Simulation summary

## MgB7 (Imma, orthorhombic)
r2SCAN shifted to the HSE06 gap results
index of refraction along a at a wavelength of 589 nm: 3.07
refractive index along the b axis at 589 nm: 3.21
c-axis refractive index at 589 nm: 3.07

## InBi (Immm, orthorhombic)
r2SCAN+rVV10 results
computed band gap: 0.0 eV

## Ba8Sb5Te (I-4, tetragonal)
r2SCAN+rVV10 results
principal component of the electric field gradient at the tellurium site: 4.60 ×10²¹ V/m²
EFG asymmetry parameter η at the Te site: 0.00

## CoNiRh (Imm2)
r2SCAN results
unscreened Drude plasma frequency ħω_p: 6.09 eV
minimum unscreened plasma energy over polarizations: 5.58 eV
quasi-static Q_LSPR (−ε_1/ε_2) at 633 nm: 0.51
solar absorptance at zero transmittance: 27 %
visible light transmittance of a 10 nm film: 15 %
hyperbolic bandwidth: 0.00 eV

## LiSr3NbO6 (R-3c)
r2SCAN + spin-orbit coupling results
spin splitting ΔE_VB: 0.00 meV
valence-band spin-splitting coefficient α: 0.00 eV Å
energy separation of the spin-split conduction bands: 0.00 meV
conduction-band spin-splitting coefficient α: 0.00 eV Å

## Sr2NiCu3 (Fmmm, orthorhombic)
r2SCAN results
shortest Ni–Cu bond length: 2.37 Å
shortest Sr–Cu bond length: 3.20 Å

## K2VO(P2O7) (P4bm)
r2SCAN+U results
average QTAIM charge of K: 0.89 e
average QTAIM charge of V: 2.16 e
average QTAIM charge of P: 3.87 e
average QTAIM charge of O: -1.46 e

## Au2SbAs (R-3m)
r2SCAN results
hyperbolic bandwidth: 0.00 eV
average interband ε₂ between 800 and 2500 nm: 68

## La2RuZn (Amm2)
r2SCAN results
R(450 nm): 56 %
R(550 nm): 55 %
R(633 nm): 58 %
R(650 nm): 58 %

## YbGa2 (P63/mmc, hexagonal)
r2SCAN results
R(450 nm): 63 %
R(550 nm): 65 %
R(633 nm): 59 %
R(650 nm): 57 %

## ScMg2Ag8 (C2/m, monoclinic)
r2SCAN results
ρλ product along the least favorable axis: 18.3 ×10⁻¹⁶ Ω m²

## La2Ni2SbAs (P-6m2)
r2SCAN results
Sb 5s orbital occupancy per atom: 1.5
mean energy of the filled antimony 5s states measured from the Fermi level: -9.85 eV
Sb 5p orbital occupancy per atom: 3.7
mean energy of the filled antimony 5p states measured from the Fermi level: -3.12 eV
As 4s orbital occupancy per atom: 1.5
mean energy of the filled arsenic 4s states measured from the Fermi level: -11.26 eV